Calculated properties

Formula; Symmetry; Method; Theoretical direct band gap [eV]
K2Mg4TiF14; C2/m; HSE06; 6.46